{"compound": "rearranged form of amorphous InGaZnO4 with OH, then modified (OH replaced by Cl: 5.2 per nm²)", "system": "recoil ejection of GaCl from the surface, kick along the outward normal to the group GaCl as a whole with ligands that it shared with its neighbours, which has 3 Ga-O and 1 Cl-In bonds to the surface and whose Ga lies 3.27 Å below the highest atom, 1.16 nm² cell at 0 K, one trajectory after a recoil of 15.49 eV", "method": "r2SCAN molecular dynamics", "remark": "a learned potential made the glass", "restoring force on GaCl at 97.3 fs [eV/Å]": 1.88, "restoring force on GaCl at 119.8 fs [eV/Å]": 1.24, "restoring force on GaCl at 145.3 fs [eV/Å]": 0.54, "restoring force on GaCl at 172.3 fs [eV/Å]": 0.08, "restoring force on GaCl at 199.3 fs [eV/Å]": 0.07}